First-principles data

SOGGA gives In₅Ga₂Te₅Se₂ (Cm) a DOS near EF (about ±0.4 eV) of 0.413 states/eV per atom.
LAK gives Mg2TeS (Cm) (remark: doubtful) a reciprocal of the direction-averaged inverse hole effective mass of 0.702 m₀.
SCAN gives NaLiMn₃Te₄ (Cm) (remark: doubtful: it includes the strain energy of another functional's geometry) an alloy formation enthalpy from the Cm parent compounds Na₂Mn₃Te₄ and Li₂Mn₃Te₄ of -10.12 meV atom⁻¹.
r2SCAN gives the (100) surface of Sc5SiS5 (C2/m) (11.0 Å film) a DOS near EF (about ±0.2 eV) of 0.337 states/eV per atom.